Task: estimate the DFT-r2SCAN result for Si6CSn4Ge [P1] (at 2 gigapascals) (remark: doubtful: the gap is so narrow that the bands may be crossed or inverted).
Answer: calculated bandgap 0.05 eV

Task: estimate the DFT-PBEsol result for orthorhombic SrCuO2 (uniaxially strained by -3.6% along [001]).
Answer: volume per atom 13.9 A^3/atom

Q: What does r2SCANh give for CmCl3 [P6_3/m] ([11-20]–[1-100] shear strain: +2.4%)?
A: The maximum site-projected spin moment is 6.558 Bohr magnetons.

Q: What does DFT-HSE06 give for K2HgGeSe4 [I-42m]?
A: The incompressibility is 21 GPa.

Task: estimate the DFT-r2SCAN result for B19 TiPt [Pmma] (-1% (100) biaxial strain).
Answer: density of states within about 0.2 eV of the Fermi energy 0.847 states/eV per atom, Fermi velocity averaged over the Fermi surface 3.793 10⁵ m/s, strain energy per atom 3.910 meV per atom and avg. in-plane stress (+ = tension) -3.790 GPa

Task: estimate the MACE-MPA-0 (machine-learned potential) result for NaPuCO5 [P6_3/mmc] (remark: without LO-TO splitting).
Answer: highest optical phonon frequency at Γ 1419 cm^-1

Q: What does DFT-PBEsol give for UCoAl [P-62m] (+0.75% (0001) biaxial strain) (remark: doubtful)?
A: The magnetic moment is 0.33 μB per atom.

Task: estimate the TASK result for CrCdO6I [P-31c] (opposite spins on successive (0001) layers).
Answer: maximum site-projected spin moment 3.012 Bohr magnetons

Q: What does DFT-PBEsol give for NbIr2Ru [Cmcm]?
A: The calculated bandgap is 0.00 eV.

Task: estimate the r2SCAN+D4 result for BTe [P-3m1].
Answer: volume per atom 21.3 A^3/atom

Q: What does HISS give for La3CuZrS7 [P6_3]?
A: The calculated direct band gap is 3.318 eV and the directionally averaged hole effective mass (harmonic mean) is 1.135 m_e.

Task: estimate the PET-OMat-S (machine-learned potential) result for TaAgGa2 [P4/mmm] (on the lattice of TaCuGa2).
Answer: shear modulus (VRH average) 90.30 GPa, E_VRH 237.9 GPa, stiffness matrix element C11 313.8 GPa, stiffness matrix element C12 205.2 GPa, stiffness matrix element C13 150.7 GPa and stiffness matrix element C33 317.7 GPa

Q: What does DFT-HSE06 give for Cd2FeHgTe4 [Pmm2] (uniaxially strained by +2.25% along [010], zero transverse strain)?
A: The magnetic moment is 0.00 μB per atom.

Q: What does r2SCAN+D3(BJ) give for FeCl2F6 [R-3] (constrained to the OsCl2F6 lattice) (remark: doubtful: the average over energy may be far from the value at the Fermi level itself, and can even change the other way)?
A: The density of states within about 0.2 eV of the Fermi energy is 0.614 states/eV per atom.

Task: estimate the DFT (LDA) result for monoclinic ScOF (+1% (001) biaxial strain).
Answer: me* 2.54 m_e

Q: What does DFT-r2SCAN give for LuInO3 [R3c] (on the lattice of LuBiO3)?
A: The directionally averaged hole effective mass (harmonic mean) is 0.779 m_e, the shear modulus (VRH average) is 49.13 GPa, the E_VRH is 121.1 GPa, the stiffness matrix element C11 is 158.1 GPa, the stiffness matrix element C12 is 55.49 GPa and the stiffness matrix element C13 is 28.93 GPa.